Simulation summary

vdW-DF2 run on Ca3Al3Si2NbO14 (space group P321) finished: theoretical largest Eg near the Fermi energy = 4.114 eV, theoretical HOMO-LUMO energy gap ΔEHL = 4.114 eV